Calculated properties

rubidium tin telluride Rb₂SnTe₃ [P1̄]; r2SCAN+rVV10; average Bader charge of Rb: 0.80 e; average Bader charge of Sn: 0.79 e; average Bader charge of Te: -0.80 e
Ba-Au-Ga compound BaAu₄Ga [C2/m]; r2SCAN meta-GGA; bare Drude plasma energy: 3.89 eV; minimum Drude plasma frequency over polarization directions: 3.62 eV; −Re(ε)/Im(ε) at a wavelength of 633 nm: 0.65; solar absorptance αs (opaque): 33 %; luminous transmittance T_lum for a 10 nm thin film: 31 %; hyperbolic bandwidth: 0.00 eV
Sr-Ni-Sn compound SrNi₄Sn₂ [I4/mcm]; r2SCAN meta-GGA; number of 3d electrons per nickel atom in filled states: 9.0; DOS-weighted average of E − EF over occupied Ni 3d states: -1.66 eV; number of 5s electrons per tin atom in filled states: 1.5; DOS-weighted average of E − EF over occupied Sn 5s states: -8.13 eV; number of 5p electrons per tin atom in filled states: 3.3; DOS-weighted average of E − EF over occupied Sn 5p states: -3.39 eV
erbium magnesium germanide Er₂MgGe₂ [P4/mbm]; r2SCAN meta-GGA; number of 5d electrons per erbium atom in filled states: 2.3; DOS-weighted average of E − EF over occupied Er 5d states: -2.28 eV; number of 4s electrons per germanium atom in filled states: 1.4; DOS-weighted average of E − EF over occupied Ge 4s states: -8.93 eV; number of 4p electrons per germanium atom in filled states: 3.3; DOS-weighted average of E − EF over occupied Ge 4p states: -2.79 eV